Computed values

compound & symmetry & case & theory & remark & result \\
\hline
Ta₂NbN₃ & P6̄2m, no. 189 & point defect Bi(Nb), 1 out of 6 & PBEsol & - & cell parameter a 5.229 angstrom; c-axis lattice parameter 5.877 angstrom; average distance from the impurity site to the 6 nearest atoms 2.351 angstrom; volume change per atom 3.095 % \\
ordered In₀.₅Ga₀.₅N(0 1 0) surface & Cm, no. 8 & 8.4 Å thick film & PET-MAD-S 1.6 (machine-learned potential) & - & surface energy per unit area 1.5 J/m2 \\
ZrO2 & Ccce & Bi substituting for Zr, under +2% of biaxial strain in the (110) plane, 1 in 8 & r2SCAN & - & total spin moment ms of the cell 1 Bohr magnetons; largest local spin magnetic moment μ_spin 0.172 Bohr magnetons \\
PbTiO₃ & P4mm, no. 99 & point defect v(Ti)×, vs. pure elements, 30 atoms/cell & PET-OMAD-S+D3(BJ) (machine-learned potential) & - & formation energy E_f 12.0 eV \\
ScAlSb₂(112̄0) surface & R3m, no. 160 & 4.5 Å thick film & SCAN & doubtful: it includes the strain energy of another functional's geometry & surface energy per unit area 0.5 J/m2 \\
W2Se3Te & Pmc21 & sheet, 2 layers & LDA & - & cleavage energy 0.4 J/m2 \\
ordered Ge₀.₂₅Si₀.₇₅ & Pmm2, no. 25 & - & r2SCAN & - & theoretical width of the largest electronic gap close to EF 0.669 eV; theoretical occupied-unoccupied gap 0.669 eV \\
PtPb₄(0 0 1) surface & Ccce, no. 68 & 6.7 Å thick film & MACE-MPA-0 (machine-learned potential) & - & surface energy per unit area 0.4 J/m2 \\
ordered Si₂.₅Ge₀.₅N₄ & I4̄, no. 82 & - & revTPSS & doubtful: it includes the strain energy of another functional's geometry & alloy formation enthalpy from the I4̄3d parent compounds Si₃N₄ and Ge₃N₄ 3.646 meV per atom \\
LiNi₂Tl & P6₃/mmc, no. 194 & - & PBE & - & density of states within about 0.4 eV of the Fermi energy 0.708 states/eV per atom \\
layered alpha-LiAlO₂ & - & point defect v(O)×, vs. pure elements, 28 atoms/cell & SCAN & doubtful: it includes the strain energy of another functional's geometry & formation energy E_f 7.5 eV \\
LaHg2 & P6/mmm & (11-20) surface, 7.5 Å film & LDA & - & electron work function 4.1 eV \\